Calculated properties

tetragonal V2O5 (#85), temperature: 900, bands: hse06, carriers: electrons, doping: 19 / perturbation theory (r²SCAN) / electronic permittivity, as AMSET was given it 5.6
Sc2Ti4O11 (C2/c) / hybrid DFT (HSE06) / calculated least direct gap 4.31 eV